DFT results

## InGaZnO4 (amorphous), O atom (bonded to 3 In and 1 Zn; 3.42 Å from the defect) at an O vacancy holding one H (charge -1; as H on metal; the missing O was bonded to 2 Ga and 1 Zn; nearest metals Ga at 1.6 Å, Zn at 1.6 Å, Ga at 1.9 Å, Zn at 3.6 Å and Ga at 3.8 Å)
r2SCAN results
remark: not checked against measurements; a learned potential made the glass; metals trap two of the electrons, and in HSE06 such forms are almost never as stable as charge +1; includes a lasting rearrangement of the glass; without the cell's charged background, about 0.2 eV higher per unit of positive charge; with the core hole its sign may differ
initial-state O 1s binding energy relative to the average for oxygen in the defect-free film: 0.21 eV
initial-state O 1s core-level binding energy shift relative to the same atom in the defect-free structure: -0.09 eV

## non-crystalline In–Ga–Zn oxide with [In]:[Ga]:[Zn] = 10:1:1, O atom (bonded to 2 In and 1 Ga; 3.94 Å from the defect) at an O vacancy holding one H (charge -1; as H on metal; the missing O was bonded to 3 In; nearest metals In at 2.1 Å, In at 2.2 Å, In at 2.3 Å, In at 2.6 Å and In at 3.6 Å)
r2SCAN results
remark: not checked against measurements; a learned potential made the glass; it may ionize in a larger cell; metals trap two of the electrons, and in HSE06 such forms are almost never as stable as charge +1; without the cell's charged background, about 0.2 eV higher per unit of positive charge; with the core hole its sign may differ
initial-state O 1s binding energy relative to the average for oxygen in the defect-free film: -0.31 eV
initial-state O 1s core-level binding energy shift relative to the same atom in the defect-free structure: 0.18 eV

## non-crystalline In–Ga–Zn oxide with [In]:[Ga]:[Zn] = 4:2:3, O atom (of a hydroxyl; neighbours Zn at 2.09 Å (which has 5 O), In at 2.18 Å (6 O), In at 2.34 Å (6 O); H at 0.994 Å; 0.99 Å from the defect) at interstitial H (charge +1; as a hydroxyl; nearest metals Zn at 2.3 Å, In at 2.6 Å, In at 2.6 Å, Zn at 2.6 Å and In at 3.0 Å)
r2SCAN results
remark: not checked against measurements; a learned potential made the glass; the structure isn't a minimum in HSE06; includes a lasting rearrangement of the glass; without the cell's charged background, about 0.2 eV higher per unit of positive charge; with the core hole its sign may differ
initial-state O 1s binding energy relative to the average for oxygen in the defect-free film: 0.53 eV
initial-state O 1s core-level binding energy shift relative to the same atom in the defect-free structure: 0.62 eV